When rhombohedral Cl$_6$InLi$_2$Rb (11-20) in R-3 (6.4 Å thick layer) is calculated with DFT (PBEsol), the calculated E$_g$^dir is 3.311 eV.

When orthorhombic ordered W$_{0.75}$Mo$_{0.25}$Si$_2$ in Cmmm is calculated with LAK, the DOS near E$_F$ (about ±0.4 eV) is 0.094 states/eV per atom.

We ran r2SCAN meta-GGA on BaAg2AlSe4 in I222 and found that its DOS near E$_F$ (about ±0.4 eV) is 0.312 states/eV per atom.

When orthorhombic La$_2$Mg$_4$PdPt (010) in Amm2 (10.7 Å thick layer) is calculated with WC, the DOS near E$_F$ (about ±0.2 eV) is 0.750 states/eV per atom.

We ran r2SCAN meta-GGA on the (110) surface of TaRu2In in Fm-3m (8.9 Å film) and found that its ⟨d$_{NN}$⟩ is 2.615 Å, its slab thickness between the outermost nuclei is 7.543 Å and its minimum distance between any two atoms is 2.570 Å.

We ran r2SCAN meta-GGA on orthorhombic Cl$_2$SiSr$_3$ (100) in Immm (12.2 Å thick layer) and found that its CBM depth below vacuum is 2.00 eV.

We ran DD-RSH-CAM on monoclinic NbO$_5$Ta in Cm and found that its calculated band gap is 5.77 eV.

We ran r²SCAN+D3(BJ) on the point defect In$_{\mathrm{Sn}}$ in hexagonal SSeSn in P6$_3$mc (1 out of 8) and found that its unit-cell edge length a is 3.729 Å, its unit-cell parameter c is 12.23 Å, its mean distance between the dopant and its 6 nearest neighbours is 2.685 Å and its lattice volume change on a per-atom basis is -0.066 %.

When rhombohedral Cu$_9$Mg$_2$Y in R-3m is calculated with OFR2, the DOS near E$_F$ (about ±0.4 eV) is 0.436 states/eV per atom.

When the point defect Zn$_{\mathrm{Mg}}^{×}$ (next to 2 Ba, 9 Mg and 1 Zn) in triclinic BaMg$_{11}$Zn in P-1 (26 atoms per supercell, pure elements as reference) is calculated with r²SCAN+rVV10 (remark: doubtful: it includes the strain energy of another functional's geometry), the energy of formation is 0.04 eV.

When the point defect Mo$_{\mathrm{Ru}}^{×}$ (next to 3 Mo, 8 Ru and 1 W) in trigonal ordered W$_{0.5}$Mo$_{0.5}$Ru$_3$ in P-3m1 (48-atom simulation cell) is calculated with r²SCAN+SOC, the DOS near E$_F$ (about ±0.4 eV) is 0.942 states/eV per atom.

When tetragonal OSc$_3$Sn (100) in P4/mbm (9.2 Å thick layer) is calculated with optB86b-vdW, the DOS near E$_F$ (about ±0.2 eV) is 1.246 states/eV per atom.

We ran AM05 on the point defect Sb$_{\mathrm{Te}}$ (site 5 of 7) in monoclinic Hg$_3$Mg$_2$Te$_7$Zn$_2$ in Cm (Sb doping level: 7.14%) and found that its calculated largest eigenvalue gap in the neighborhood of the Fermi level is 0.522 eV and its calculated ε(lowest unoccupied) − ε(highest occupied) is 0.000 eV.

We ran BEEF-vdW on an ultrathin sheet of ReMo3WS10 in Cm (1 layer) and found that its DOS near E$_F$ (about ±0.2 eV) is 0.326 states/eV per atom.

When a slab model of the (010) surface of copper indium disulfide (CuInS$_2$) (around 8 Å in thickness, indices relative to the ordered structure's axes, outermost S exchanged for Te) is calculated with BLYP, the CBM depth below vacuum is 3.96 eV.

When the point defect Bi$_{\mathrm{As}}$ in rock-salt indium monoarsenide (1 out of 16) is calculated with OFR2 (remark: doubtful), the DOS near E$_F$ (about ±0.4 eV) is 0.547 states/eV per atom.